Simulation summary

Within optB88-vdW, the Lu2Te3(11-20) surface [R-3, #148] (11.0 Å slab) (remark: doubtful: it includes the strain energy of another functional's geometry) is found to have a γ_surf of 0.69 J/m^2.
Within HSE06, Pb8S2Te5Se [P2/m, #10] is found to have a theoretical density of 7.976 g/cm^3, an average nearest-neighbor distance of 3.119 Å, a unit cell dimension a of 7.752 Å, a unit-cell edge length b of 4.478 Å, a unit-cell edge length c of 14.85 Å and an angle between the a and c axes of the conventional cell of 99.99 degrees.
Within r2SCAN+SOC, the point defect S_Te in LaTlSeTe [R3m, #160] (25% S substitution) is found to have a theoretical largest energy gap near the Fermi level of 1.655 eV and a theoretical energy gap between occupied and unoccupied states of 1.655 eV.
Mg substituting for Ti in ilmenite-type ZnTiO3 [R-3] (1 in 8) was studied in PBEsol, where its substitutional energy equals 6.05 eV.
An atomically thin sheet of Zr2SSeTe2 [Pm, #6] (2 ML) was studied in rVV10, where its theoretical band gap equals 0.00 eV.
the FrZnI3(110) surface [Cmc21, #36] (14.5 Å slab) was studied in r2SCAN, where its γ_surf equals 0.09 J/m^2.
Within HISS, the point defect Pd_Pt in SrMgHfPt2 [I-4m2, #119] (1 out of 10) is found to have a D(E) averaged from about 0.4 eV below to about 0.4 eV above EF of 0.470 states/eV per atom.
Within PBEsol, the (001) surface of NbWMo2C2 [P21] (6.1 Å film) is found to have a work function φ of 4.02 eV.
Within MACE-MPA-0 (machine-learned potential), MnAu4Ag [P4/mmm, #123] (remark: not the ground state) is found to have a mean atomic volume of 17.8 Å^3/atom.
An atomically thin sheet of Ge4SSe2Te [Pm, #6] (2 ML) was studied in GW (G0W0 from r2SCAN), where its theoretical lowest direct bandgap equals 1.875 eV.
The neutral point defect V_Sn (5-fold site) in Au2CuSn4 [C2/m, #12] (cell size N_atoms = 28) was studied in PBEsol, where its D(E) averaged from about 0.4 eV below to about 0.4 eV above EF equals 0.398 states/eV per atom.
Within PBEsol, the point defect Ga_Si in La4Si2Sb [I-42d, #122] (1 out of 8) is found to have a D(E) averaged from about 0.4 eV below to about 0.4 eV above EF of 0.726 states/eV per atom.
the Sc2S2Te(010) surface [Immm, #71] (5.1 Å slab) was studied in HISS, where its ionization potential equals 6.47 eV.
Within PBEsol, ScPd2In7 [I4/mmm] is found to have a min. optical phonon freq. at Γ (imag. as negative) of 54.00 1/cm.
NbSn4S8Se2 [P-3m1, #164] was studied in LDA, where its D(E) averaged from about 0.4 eV below to about 0.4 eV above EF equals 0.191 states/eV per atom.
La6Cu3Zn11InGa9 [P2] was studied in optPBE-vdW (remark: doubtful: the average over energy may be far from the value at the Fermi level itself, and can even change the other way), where its D(E) averaged from about 0.4 eV below to about 0.4 eV above EF equals 0.438 states/eV per atom.
Within PBEsol, the neutral point defect N_i in AgSb3 [R-3m, #166] (cell size N_atoms = 52) is found to have a D(E) averaged from about 0.4 eV below to about 0.4 eV above EF of 0.449 states/eV per atom.
The neutral point defect V_Pt in MgScPt [Pnma, #62] (24-atom supercell, elemental reference states) was studied in PET-OMAD-S (machine-learned potential), where its energy of formation equals 2.91 eV.
Bi substituting for Te (site 5 of 5) in MgHg4Te5 [Cm] (1 in 15) was studied in AM05 (remark: doubtful: it includes the strain energy of another functional's geometry), where its substitutional energy equals 1.40 eV.
the Li2HgSiSe4(100) surface [I-42m, #121] (5.7 Å slab) was studied in SevenNet-0 (machine-learned potential), where its γ_surf equals 0.36 J/m^2.
Nb5Ru [Cmmm, #65] was studied in OFR2, where its theoretical band gap equals 0.00 eV.
An atomically thin sheet of AsSeCl [P3m1, #156] (1L) was studied in LDA (remark: doubtful), where its CBM depth below vacuum equals 4.29 eV.
Within PBEsol, the neutral point defect Y_Pd (next to 4 Ca and 8 Pd) in CaYPd6 [P4/mmm, #123] (cell size N_atoms = 32) is found to have a D(E) averaged from about 0.4 eV below to about 0.4 eV above EF of 0.503 states/eV per atom.
The neutral point defect Zn_Co (site 2 of 3) in Y4Co3Zn [Pmm2, #25] (32-atom supercell, elemental reference states) was studied in r2SCAN, where its energy of formation equals -0.61 eV.